First-principles data

HfCu (Pm3̄m), (110) surface, 11.3 Å thick film by PET-MAD-S 1.6 (machine-learned potential) => surface energy γ 1.87 J m⁻²